{"compound": "hydrogenated a-Si containing 10 atomic percent hydrogen (represented by H₁₂Si₁₀₈)", "system": "reaction Si-Si + H2 → Si-H + H-Si of one molecule with one Si-Si bond, at one 2.36 Å bond picked as typical, with the attacked Si bonded to 4 Si, and the leaving Si to 4 Si at angles of 88°, 102° and 111° to the bond, before the molecule comes", "method": "r2SCAN+rVV10", "remark": "a learned potential made the glass", "net charge on the attacked Si by Bader partitioning [e]": 0.00, "Bader charge q(Si) of the leaving atom [e]": 0.04}
{"compound": "hybrid organosilica glass (SiCOH) with CH₂ substituted for one in four bridging oxygens (simulation cell Si₃₂C₁₆O₄₈H₃₂)", "system": "reaction Si-O + HBr → Si-Br + H-O of one molecule with one Si-O bond, at one 1.62 Å bond picked as typical, with the attacked Si bonded to 4 O, and the leaving O to 2 Si at an angle of 144° to the bond, before the molecule comes", "method": "r2SCAN+rVV10", "remark": "the glass is a bond-switching model", "net charge on the attacked Si by Bader partitioning [e]": 3.27, "Bader charge q(O) of the leaving atom [e]": -1.64}
{"compound": "silicon-rich hydrogenated amorphous silicon nitride (SiN:H) with 13% H (modelled as Si52N56H16)", "system": "reaction Si-N + HF → Si-F + H-N of one molecule with one Si-N bond, at one 1.75 Å bond picked for a low transition state, with the attacked Si bonded to 3 N and 1 Si, and the leaving N to 3 Si at angles of 113° and 116° to the bond, at the transition state", "method": "r2SCAN+rVV10", "remark": "the glass is a bond-switching model; the attacked bond doesn't fully break", "net charge on the attacked Si by Bader partitioning [e]": 2.19, "Bader charge q(N) of the leaving atom [e]": -2.20, "Bader charge of the fluorine from the molecule [e]": -0.78, "Bader charge q(H) of the transferred atom [e]": 0.60}
{"compound": "a-SiCN:H with 39 at.% H (modeled as Si₃₆N₂₂C₂₈H₅₄)", "system": "reaction Si-N + NH3 → Si-NH2 + H-N of one molecule with one Si-N bond, at one 1.77 Å bond picked for a low transition state, with the attacked Si bonded to 2 N and 2 C, and the leaving N to 1 H and 2 Si at angles of 116° and 118° to the bond, in the product", "method": "r2SCAN+rVV10", "remark": "the glass is a bond-switching model", "net charge on the attacked Si by Bader partitioning [e]": 2.93, "Bader charge q(N) of the leaving atom [e]": -1.61, "Bader charge of the nitrogen from the molecule [e]": -1.57, "Bader charge q(H) of the transferred atom [e]": 0.44}
{"compound": "a-SiO₂", "system": "reaction Si-O + NH3 → Si-NH2 + H-O of one molecule with one Si-O bond, at one 1.65 Å bond picked for a low transition state and for a low product, with the attacked Si bonded to 4 O, and the leaving O to 2 Si at an angle of 157° to the bond, with the molecule beside it, before it reacts", "method": "r2SCAN+rVV10", "remark": "a learned potential made the glass", "net charge on the attacked Si by Bader partitioning [e]": 3.26, "Bader charge q(O) of the leaving atom [e]": -1.63, "Bader charge of the nitrogen from the molecule [e]": -1.38, "Bader charge q(H) of the transferred atom [e]": 0.48}
{"compound": "porous organosilicate glass (SiCOH) with a CH3:Si ratio of 2:3 (Si₂₇C₁₈O₄₅H₅₄ model)", "system": "reaction Si-CH3 + NH3 → Si-NH2 + CH4 of one molecule with one Si-CH3 bond, at one 1.84 Å bond picked as typical, with the attacked Si bonded to 3 O and 1 C, and the leaving C to 3 H and 1 Si at angles of 111°, 111° and 112° to the bond, in the product", "method": "r2SCAN+rVV10", "remark": "the glass is a bond-switching model", "net charge on the attacked Si by Bader partitioning [e]": 3.24, "Bader charge of the nitrogen from the molecule [e]": -1.61}
{"compound": "a-SiOCN containing 11 at.% H (Si₄₀O₄₀N₁₈C₁₀H₁₄ cell)", "system": "reaction Si-N + HF → Si-F + H-N of one molecule with one Si-N bond, at one 1.73 Å bond picked for a low transition state, with the attacked Si bonded to 2 O, 1 N and 1 C, and the leaving N to 3 Si at angles of 107° and 135° to the bond, with the molecule beside it, before it reacts", "method": "r2SCAN+rVV10", "remark": "the glass is a bond-switching model", "net charge on the attacked Si by Bader partitioning [e]": 3.08, "Bader charge q(N) of the leaving atom [e]": -2.30, "Bader charge of the fluorine from the molecule [e]": -0.80, "Bader charge q(H) of the transferred atom [e]": 0.72}
{"compound": "non-crystalline SiC hydrogenated to 42 at.% H (cell formula Si₄₀C₄₄H₆₀)", "system": "reaction Si-Si + HF → Si-F + H-Si of one molecule with one Si-Si bond, at one 2.48 Å bond picked as typical, with the attacked Si bonded to 3 C and 1 Si, and the leaving Si to 3 C and 1 Si at angles of 99°, 107° and 110° to the bond, in the product", "method": "r2SCAN+rVV10", "remark": "the glass is a bond-switching model", "net charge on the attacked Si by Bader partitioning [e]": 2.85, "Bader charge q(Si) of the leaving atom [e]": 2.77, "Bader charge of the fluorine from the molecule [e]": -0.92, "Bader charge q(H) of the transferred atom [e]": -0.74}
{"compound": "a-SiCN:H with 21 at.% H (modeled as Si₄₆N₃₂C₂₆H₂₈)", "system": "reaction Si-H + H2O → Si-OH + H2 of one molecule with one Si-H bond, at one 1.49 Å bond picked for a low transition state, with the attacked Si bonded to 1 H, 1 N and 2 C, and the leaving H to 1 Si, before the molecule comes", "method": "r2SCAN+rVV10", "remark": "the glass is a bond-switching model", "net charge on the attacked Si by Bader partitioning [e]": 2.63, "Bader charge q(H) of the leaving atom [e]": -0.67}
{"compound": "amorphous Si₃₆O₇₅H₆ cell representing SiO₂ with one OH per six silicon atoms", "system": "reaction Si-OH + H2 → Si-H + H2O of one molecule with one Si-OH bond, at one 1.61 Å bond picked as typical, with the attacked Si bonded to 4 O, and the leaving O to 1 H and 1 Si at an angle of 127° to the bond, in the product", "method": "r2SCAN+rVV10", "remark": "the glass is a bond-switching model", "net charge on the attacked Si by Bader partitioning [e]": 3.12, "Bader charge of the molecule's attacking hydrogen [e]": -0.65}
{"compound": "amorphous Si4O5N2", "system": "reaction Si-O + HF → Si-F + H-O of one molecule with one Si-O bond, at one 1.59 Å bond picked as typical, with the attacked Si bonded to 4 O, and the leaving O to 2 Si at an angle of 128° to the bond, before the molecule comes", "method": "r2SCAN+rVV10", "remark": "a learned potential made the glass", "net charge on the attacked Si by Bader partitioning [e]": 3.27, "Bader charge q(O) of the leaving atom [e]": -1.64}
{"compound": "a-SiOₓ (x = 1.75, Si₄₀O₇₀ model)", "system": "reaction Si-O + HF → Si-F + H-O of one molecule with one Si-O bond, at one 1.63 Å bond picked as typical, with the attacked Si bonded to 3 O and 1 Si, and the leaving O to 2 Si at an angle of 147° to the bond, at the transition state", "method": "r2SCAN+rVV10", "remark": "the glass is a bond-switching model; the attacked bond doesn't fully break", "net charge on the attacked Si by Bader partitioning [e]": 2.38, "Bader charge q(O) of the leaving atom [e]": -1.55, "Bader charge of the fluorine from the molecule [e]": -0.83, "Bader charge q(H) of the transferred atom [e]": 0.68}
{"compound": "organosilicate glass (SiCOH) with CH3/Si = 1 (Si₂₂C₂₂O₃₃H₆₆ model)", "system": "reaction Si-CH3 + HCl → Si-Cl + CH4 of one molecule with one Si-CH3 bond, at one 1.84 Å bond picked as typical, with the attacked Si bonded to 3 O and 1 C, and the leaving C to 3 H and 1 Si at angles of 110°, 111° and 112° to the bond, with the molecule beside it, before it reacts", "method": "r2SCAN+rVV10", "remark": "the glass is a bond-switching model", "net charge on the attacked Si by Bader partitioning [e]": 3.16, "Bader charge q(C) of the leaving atom [e]": -0.73, "Bader charge of the chlorine from the molecule [e]": -0.36, "Bader charge q(H) of the transferred atom [e]": 0.35}
{"compound": "FSG (SiOF) with 7 at.% F (modeled as Si₃₆F₈O₆₈)", "system": "reaction Si-O + HF → Si-F + H-O of one molecule with one Si-O bond, at one 1.62 Å bond picked as typical, with the attacked Si bonded to 4 O, and the leaving O to 2 Si at an angle of 150° to the bond, before the molecule comes", "method": "r2SCAN+rVV10", "remark": "the glass is a bond-switching model", "net charge on the attacked Si by Bader partitioning [e]": 3.28, "Bader charge q(O) of the leaving atom [e]": -1.64}
{"compound": "amorphous silicon oxycarbide with 9% C and no H (modelled as Si42C10O64)", "system": "reaction Si-O + H2 → Si-H + H-O of one molecule with one Si-O bond, at one 1.63 Å bond picked as typical, with the attacked Si bonded to 4 O, and the leaving O to 2 Si at an angle of 134° to the bond, at the transition state", "method": "r2SCAN+rVV10", "remark": "the glass is a bond-switching model", "net charge on the attacked Si by Bader partitioning [e]": 3.20, "Bader charge q(O) of the leaving atom [e]": -1.56, "Bader charge of the molecule's attacking hydrogen [e]": -0.61, "Bader charge q(H) of the transferred atom [e]": 0.59}
{"compound": "amorphous SiN:H containing 20 at.% hydrogen (modeled as Si₄₄N₆₂H₂₆)", "system": "reaction Si-H + H2S → Si-SH + H2 of one molecule with one Si-H bond, at one 1.48 Å bond picked as typical, with the attacked Si bonded to 1 H and 3 N, and the leaving H to 1 Si, at the transition state", "method": "r2SCAN+rVV10", "remark": "the glass is a bond-switching model", "net charge on the attacked Si by Bader partitioning [e]": 3.00, "Bader charge q(H) of the leaving atom [e]": -0.38, "Bader charge of the sulfur from the molecule [e]": -0.45, "Bader charge q(H) of the transferred atom [e]": 0.16}
{"compound": "amorphous Zn2SiO4", "system": "reaction Si-O + H2O → Si-OH + H-O of one molecule with one Si-O bond, at one 1.6 Å bond picked for a low transition state, with the attacked Si bonded to 4 O, and the leaving O to 1 Si and 1 Zn at an angle of 109° to the bond, at the transition state", "method": "r2SCAN+rVV10", "remark": "a learned potential made the glass; other bonds change too; the highest of 2 saddles", "net charge on the attacked Si by Bader partitioning [e]": 3.22, "Bader charge q(O) of the leaving atom [e]": -1.46, "Bader charge of the oxygen from the molecule [e]": -1.29, "Bader charge q(H) of the transferred atom [e]": 0.68}
{"compound": "borosilicate glass with a 4:15 molar ratio of boron to silicon (model composition Si₃₀B₈O₇₂)", "system": "reaction Si-O + H2O → Si-OH + H-O of one molecule with one Si-O bond, at one 1.63 Å bond picked as typical, with the attacked Si bonded to 4 O, and the leaving O to 2 Si at an angle of 140° to the bond, before the molecule comes", "method": "r2SCAN+rVV10", "remark": "the glass is a bond-switching model", "net charge on the attacked Si by Bader partitioning [e]": 3.26, "Bader charge q(O) of the leaving atom [e]": -1.64}
{"compound": "P-doped silica glass (PSG, atomic P/Si = 1/8, Si₃₂P₄O₇₄ supercell)", "system": "reaction Si-O + HBr → Si-Br + H-O of one molecule with one Si-O bond, at one 1.61 Å bond picked as typical, with the attacked Si bonded to 4 O, and the leaving O to 2 Si at an angle of 158° to the bond, in the product", "method": "r2SCAN+rVV10", "remark": "the glass is a bond-switching model", "net charge on the attacked Si by Bader partitioning [e]": 3.14, "Bader charge q(O) of the leaving atom [e]": -1.47, "Bader charge of the bromine from the molecule [e]": -0.67, "Bader charge q(H) of the transferred atom [e]": 0.66}
{"compound": "a-Y₂Si₂O₇", "system": "reaction Si-O + H2O → Si-OH + H-O of one molecule with one Si-O bond, at one 1.7 Å bond picked for a low product, with the attacked Si bonded to 4 O, and the leaving O to 2 Si and 1 Y at angles of 128° and 139° to the bond, with the molecule beside it, before it reacts", "method": "r2SCAN+rVV10", "remark": "a learned potential made the glass; other bonds change too", "net charge on the attacked Si by Bader partitioning [e]": 3.23, "Bader charge q(O) of the leaving atom [e]": -1.65, "Bader charge of the oxygen from the molecule [e]": -1.35, "Bader charge q(H) of the transferred atom [e]": 0.64}